DFT results

Calculations on Si2Cl6* dissociation to 2 SiCl3* on the Si termination of CoSi2(111), precovered with 16.1 Si per nm² (slab area 1.12 × 10⁻¹⁴ cm² per cell) with optB88-vdW//rev-vdW-DF2 (remark: the same calculation in rev-vdW-DF2 missed its lab check on clean surfaces' barriers; a lower path, on which other bonds change too, may exist; only an estimate, as no saddle converged) yield a transition-state energy relative to the adsorbed reactant of 1.40 eV and a transition-state energy referenced to the vapor-phase reactant of 0.77 eV. With r2SCAN+rVV10, we obtain for the etch step (*Ge)(*GeF)(*Si)SiF → (*Ge)(*Si)SiF2 + *Ge (F moving from its neighbour; once the site has reacted with 1 F2) on bare Si0.5Ge0.5(100), with buckled dimers (p(2×2)) (1.22 nm² cell) (remark: its k-points omit Γ, so the gap may be too wide; one random arrangement of the alloy) a highest occupied orbital energy of the initial slab on the absolute vacuum scale of -5.73 eV and an energy of the lowest unoccupied state of the initial slab, referenced to vacuum of -5.07 eV. With TASK on r2SCAN geometries, we obtain for Si3Ge (space group P-4m2) in which Ti replaces 6.25% of the Ge atoms (7.5×10²⁰ cm⁻³) (ordered alloy, neutral dopants in a periodic supercell, undoped r2SCAN lattice parameters, without SOC) (remark: not checked against measurements) a mean energy of the Ti d level in the conduction band relative to the VBM of 1.51 eV, a lowest energy of the titanium d level in the conduction band, referenced to the top of the valence band of 0.80 eV, an upper edge of the Ti d level in the conduction band relative to the VBM of 2.64 eV, a filling factor of the Ti d level inside the conduction band (CB) of 0.0 % and a Ti character of the Ti d level in the conduction band of 55 %. With rev-vdW-DF2, we obtain for CCHCHC(C)C* → CCHCHCC* + C* on O/Ir(211) (O precoverage = 3.7 nm⁻²) (slab area 1.09 × 10⁻¹⁴ cm² per cell) (remark: this method missed its lab check on clean surfaces' barriers; the layer rearranges into a higher form than its reference, and a lower one may exist) a transition-state energy relative to the adsorbed reactant of 1.40 eV, an ETS − E(separately adsorbed products) of 1.54 eV and a change in transition-state energy from the clean surface, with both energies relative to the gas of 1.37 eV. With r2SCAN meta-GGA, we obtain for an O atom (bonded to 3 Ga; 2.76 Å from the defect) at interstitial H (charge -1; as H on metal; nearest metals Zn at 1.6 Å, Zn at 1.7 Å, Ga at 3.3 Å, Zn at 3.4 Å and Zn at 3.5 Å) in amorphous Ga-Zn mixed oxide with a molar Ga-to-Zn ratio of 1:5 (remark: such values missed their lab check; a learned potential made the glass; usually not the lowest form at this charge; includes a lasting rearrangement of the glass) a ¹⁷O C_Q of 4.97 MHz and a quadrupolar asymmetry parameter ηQ of 0.33. Calculations on outward diffusion of C at the Al-terminated Al3Ti(110) surface (1.4 C atoms/nm², from its most stable site 2.15 to 5 Å deep to that up to 2.15 Å deep) with RPBE on rescaled rev-vdW-DF2 geometries (remark: not checked against measurements; a whole plane shifted sideways, so it may depend on the slab's size) yield an energy barrier for the entire pathway, neglecting zero-point vibrational energy of 1.80 eV. Calculations on Y-for-B substitution in a suspended h-BN monolayer with r2SCAN+rVV10 with spin–orbit coupling (remark: the electrons may not be bound; the conduction band edge is a weakly bound state; such values missed their lab check) yield a (-1/0) level's depth below the conduction band minimum of 1.01 eV. Calculations on an O atom (bonded to 1 Si at 1.68 Å, 2 Hf at 2.18 to 2.26 Å and 1 Ti at 2.34 Å; bonded to the added Si; 2.3 Å into the monoclinic HfO2(010) from the electrode's outer plane) at Si on Hf's site (3.1 Å into the monoclinic HfO2(010) from the electrode's outer plane) in a stack of monoclinic HfO2(010) sandwiched between TiN(001) electrodes with r2SCAN ΔSCF (remark: atoms' shifts narrowly missed their lab check; one small model of the interface; the stack has a lower, rebuilt form; includes a wider rearrangement of the stack) yield a ΔBE (O 1s, same atom, with defect minus without) of 1.24 eV. With optB86b-vdW on r2SCAN geometries, we obtain for vacancy-mediated Ag diffusion in niobium disilicide (NbSi2) (space group P6_222) (substituting for Si, as a complex with a vacant Si site) (remark: not checked against measurements) a vacancy–solute binding energy, positive for attraction of 0.17 eV. Calculations on an N dangling bond (backed by two Si) near the interface of Si3N4 on GaN(1-100) (3.4 Å into the amorphous Si3N4 from interface 2, total charge 0, reaction: N• + H2 → N-H + H) with HSE06 hybrid DFT (remark: one path at one site in one model; the released atom ends up bonded, not free; more than one step, with one saddle converged; not checked against measurements) yield a relative energy of the transition state (zero: separated neutral dangling bond and H2 gas molecule) of 0.66 eV. Calculations on an O atom (bonded to 2 In, 1 Ga and 1 Zn; to 3 In and 1 Ga without the defect; 4.00 Å from the defect) at interstitial H (charge +1; as a hydroxyl; nearest metals Zn at 2.5 Å, In at 2.7 Å, In at 2.8 Å, In at 2.8 Å and In at 3.4 Å) in amorphous oxide with a metal composition of In:Ga:Zn = 10:1:1 with LAK on r2SCAN geometries (remark: such values missed their lab check; a learned potential made the glass) yield a ¹⁷O C_Q of 2.81 MHz. With rev-vdW-DF2, we obtain for the reaction Cu(P(CH3)3)Cp(g) + Al(CH3)3(g) → Cu(s) + Al(CH3)2Cp(g) + P(CH3)3(g) + 1/2 C2H4(g) + 1/2 H2(g) (remark: this method missed its lab check, putting depositions too far uphill) a reaction energy (electronic) of -0.14 eV, a Gibbs reaction energy at 200 °C, all gases at 1 bar each of -0.73 eV, a Gibbs reaction energy at 300 °C, all gases at 1 bar each of -0.83 eV and a Gibbs reaction energy at 400 °C, all gases at 1 bar each of -0.92 eV.